According to HSE06 hybrid DFT, Mg2NbPd3 in P4/mmm, #123 has a mean atomic volume of 15.7 Å3/atom.

According to DFT (PBEsol), LaAgPb in P63mc, #186 has a mean atomic volume of 26.5 Å3/atom.